Computed values

compound; case; theory; result
vapor-phase ligand metathesis of GeH3CH2CH3 with Zn(C2H5)2 giving GeH2(CH2CH3)2 and ZnH(C2H5); -; ωB97M-V//ωB97X-D3(BJ); "Eckart tunneling correction factor for the highest transition state at 100 °C 1; Eckart tunneling correction factor for the highest transition state at 200 °C 1; Eckart tunneling correction factor for the highest transition state at 300 °C 1; Eckart tunneling correction factor for the highest transition state at 400 °C 1"
the gas-phase ligand exchange GaF3 + SiCl(CH3)3 → GaClF2 + SiF(CH3)3; -; ωB97M-V//ωB97X-D3(BJ); "Eckart tunneling correction factor for the highest transition state at 100 °C 1; Eckart tunneling correction factor for the highest transition state at 200 °C 1; Eckart tunneling correction factor for the highest transition state at 300 °C 1; Eckart tunneling correction factor for the highest transition state at 400 °C 1"
gas-phase conversion of Ta(OH)F4 to Ta(OH)2F3 via protonolysis by H2O with release of HF; -; ωB97M-V//ωB97X-D3(BJ); "Eckart tunneling correction factor for the highest transition state at 100 °C 1; Eckart tunneling correction factor for the highest transition state at 200 °C 1; Eckart tunneling correction factor for the highest transition state at 300 °C 1; Eckart tunneling correction factor for the highest transition state at 400 °C 1"
gas-phase abstraction Rh(EtCp)(CO)2 + Cl → Rh(cyclo[C(CH2CH2)CHCHCHCH])(CO)2 + HCl; -; ωB97M-V//ωB97X-D3(BJ); "Eckart tunneling correction factor for the highest transition state at 100 °C 1; Eckart tunneling correction factor for the highest transition state at 200 °C 1; Eckart tunneling correction factor for the highest transition state at 300 °C 1; Eckart tunneling correction factor for the highest transition state at 400 °C 1"
vapor-phase ligand metathesis of RuOF4 with SiH(CH3)3 giving RuH(O)F3 and SiF(CH3)3; -; ωB97M-V//ωB97X-D3(BJ); "Eckart tunneling correction factor for the highest transition state at 100 °C 1; Eckart tunneling correction factor for the highest transition state at 200 °C 1; Eckart tunneling correction factor for the highest transition state at 300 °C 1; Eckart tunneling correction factor for the highest transition state at 400 °C 1"
gas-phase conversion of MoO2BrI to MoO2I2 via protonolysis by HI with release of HBr; -; ωB97M-V//ωB97X-D3(BJ); "Eckart tunneling correction factor for the highest transition state at 100 °C 1.2; Eckart tunneling correction factor for the highest transition state at 200 °C 1.1; Eckart tunneling correction factor for the highest transition state at 300 °C 1.1; Eckart tunneling correction factor for the highest transition state at 400 °C 1.1"
gas-phase reaction Mo(cyclo[CH2CHCHCHCHCHCH])(CO)2 + Si(NH2)(OSiH3)3 → MoH(NHSi(OSiH3)3)(cyclo[CH2CHCHCHCHCHCH])(CO)2; "second reactant: a molecular model of an amino group on oxide; surface modeled: silicon oxynitride"; ωB97M-V//ωB97X-D3(BJ); "Eckart tunneling correction factor for the highest transition state at 100 °C 1.8; Eckart tunneling correction factor for the highest transition state at 200 °C 1.4; Eckart tunneling correction factor for the highest transition state at 300 °C 1.3; Eckart tunneling correction factor for the highest transition state at 400 °C 1.2"
the gas-phase ligand exchange HfH2(CH3O)2 + SiH4 → HfH3(CH3O) + SiH3OCH3; -; ωB97M-V//ωB97X-D3(BJ); "Eckart tunneling correction factor for the highest transition state at 100 °C 1; Eckart tunneling correction factor for the highest transition state at 200 °C 1; Eckart tunneling correction factor for the highest transition state at 300 °C 1; Eckart tunneling correction factor for the highest transition state at 400 °C 1"
vapor-phase ligand metathesis of HfF4 with SiCl4 giving HfClF3 and SiCl3F; -; ωB97M-V//ωB97X-D3(BJ); "Eckart tunneling correction factor for the highest transition state at 100 °C 1; Eckart tunneling correction factor for the highest transition state at 200 °C 1; Eckart tunneling correction factor for the highest transition state at 300 °C 1; Eckart tunneling correction factor for the highest transition state at 400 °C 1"
gas-phase reaction of AlH(CH3)2 with (CH3)2NNH2 giving AlH(CH3N(CH3)NH)(CH3) and CH4; -; ωB97M-V//ωB97X-D3(BJ); "Eckart tunneling correction factor for the highest transition state at 100 °C 3.1; Eckart tunneling correction factor for the highest transition state at 200 °C 2.1; Eckart tunneling correction factor for the highest transition state at 300 °C 1.7; Eckart tunneling correction factor for the highest transition state at 400 °C 1.5"
gas-phase abstraction WH2Cp2 + F → WHCp2 + HF; -; ωB97M-V//ωB97X-D3(BJ); "Eckart tunneling correction factor for the highest transition state at 100 °C 1; Eckart tunneling correction factor for the highest transition state at 200 °C 1; Eckart tunneling correction factor for the highest transition state at 300 °C 1; Eckart tunneling correction factor for the highest transition state at 400 °C 1"
gas-phase reaction MoCp2 + C6H5OH → MoH(OC6H5)Cp2; "second reactant: a molecular model of a phenolic hydroxyl; surface modeled: an oxidised carbon mask, or a resist"; ωB97M-V//ωB97X-D3(BJ); "Eckart-barrier tunneling enhancement factor at the highest saddle point of the singlet route at 100 °C 3.6; Eckart-barrier tunneling enhancement factor at the highest saddle point of the singlet route at 200 °C 2.1; Eckart-barrier tunneling enhancement factor at the highest saddle point of the singlet route at 300 °C 1.7; Eckart-barrier tunneling enhancement factor at the highest saddle point of the singlet route at 400 °C 1.4"
gas-phase reaction of IrH(PF3)3 with CH4 giving the oxidative-addition product IrH2(CH3)(PF3)3; -; ωB97M-V//ωB97X-D3(BJ); "Eckart tunneling correction factor for the highest transition state at 100 °C 1.8; Eckart tunneling correction factor for the highest transition state at 200 °C 1.4; Eckart tunneling correction factor for the highest transition state at 300 °C 1.3; Eckart tunneling correction factor for the highest transition state at 400 °C 1.2"
the gas-phase addition WO2Cl2 + SiCl(CH3)3 → WO(Si(CH3)3(O))Cl3; -; ωB97M-V//ωB97X-D3(BJ); "Eckart tunneling correction factor for the highest transition state at 100 °C 1; Eckart tunneling correction factor for the highest transition state at 200 °C 1; Eckart tunneling correction factor for the highest transition state at 300 °C 1; Eckart tunneling correction factor for the highest transition state at 400 °C 1"
protolytic ligand substitution of HfCl4(g) with (CH3)2NNH2(g) that produces Hf(CH3N(CH3)NH)Cl3(g) and releases HCl(g); -; ωB97M-V//ωB97X-D3(BJ); "Eckart tunneling correction factor for the highest transition state at 100 °C 1; Eckart tunneling correction factor for the highest transition state at 200 °C 1; Eckart tunneling correction factor for the highest transition state at 300 °C 1; Eckart tunneling correction factor for the highest transition state at 400 °C 1"
gas-phase silylation Pt(CH3)3Cp + SiH4 → Pt(SiH3)(CH3)2Cp + CH4; -; ωB97M-V//ωB97X-D3(BJ); "Eckart tunneling correction factor for the highest transition state at 100 °C 1; Eckart tunneling correction factor for the highest transition state at 200 °C 1; Eckart tunneling correction factor for the highest transition state at 300 °C 1; Eckart tunneling correction factor for the highest transition state at 400 °C 1"